Computed values

We ran r²SCAN on zinc-blende AlSb (external pressure of 2 GPa) and found that its lattice constant a is 6.115 Å, its density is 4.320 g/cm³, its mean distance to the nearest neighbour is 2.648 Å, its shortest distance from Al to its first shell of neighbours is 2.648 Å, its longest distance from Al to its first shell of neighbours is 2.648 Å and its change in volume is -3.271 %. When AlSb (F-43m) at ambient pressure is measured, a = 6.13 Å (single crystal, 300 K). When AlSb (cubic, F-43m) at ambient pressure is measured, the density is 4.26 g/cm³ (298 K).